Calculations on NbTa5C4 in C2/m, #12 with r2SCAN meta-GGA yield a niobium electric field gradient (V_zz) of -0.90 ×10²¹ V/m², an EFG asymmetry parameter η at the Nb site of 0.28, a modulus of the niobium nuclear quadrupole coupling e²Qq/h of 6.93 MHz and a Nb NQR frequency ν_NQR (highest line) of 1.15 MHz.